DFT results

(21-30)-oriented NiAs-type PtBi surface by r2SCAN meta-GGA → surface energy per unit area 0.71 J m⁻²
(001)-oriented triclinic Bi6FeNb3O18 surface (P1, triclinic) by r2SCAN meta-GGA (remark: may be polar) → surface energy per unit area 0.71 J m⁻²
(1-10)-oriented triclinic LiTeBr4 surface (P-1, triclinic) by r²SCAN+rVV10 → surface energy per unit area 0.19 J m⁻²
(017)-oriented orthorhombic Ta2VB4 surface (Immm, orthorhombic) by r2SCAN meta-GGA → surface energy per unit area 3.19 J m⁻²
Ba4InO (Cmcm), (001) surface by r²SCAN+rVV10 (remark: perhaps lowered by a distortion) → surface energy per unit area 0.48 J m⁻²
BaAl4Se7 (Pmn21), (210) surface by r2SCAN meta-GGA → surface energy per unit area 0.49 J m⁻²
Li2CuGe (F-43m), (110) surface by r²SCAN+rVV10 → surface energy per unit area 1.12 J m⁻²
LaMg2Ni (Cmcm), (010) surface, no spin by r2SCAN meta-GGA → surface energy per unit area 0.92 J m⁻²